Within DFT-r2SCAN, Ca₅As₄P₄ in C2/m is found to have an electron density-of-states effective mass of 1.1 m_0, an effective density of states in the conduction band at 300 K of 3e+19 cm^-3, a ΔE to next CB of 0.31 eV, a hole eff. mass of 0.70 m_0, a hole density-of-states effective mass of 1.3 m_0 and a hole effective density of states (Nv) at 300 K of 3.7e+19 cm^-3.
Within r2SCAN+rVV10, LaYAg₂Sb₄ in P4mm is found to have an electronic DOS at the Fermi energy of 0.21 per eV per atom.
Within r2SCAN+rVV10, CeH₂Cl₆ in C2/c is found to have an energy offset between the first and second valence bands of 0.00 eV.
Sn₂BiSb₂ in R3̄m was studied in r2SCAN+rVV10, where its (ρλ)_max (worst transport axis) equals 11.3 ×10⁻¹⁶ Ω m².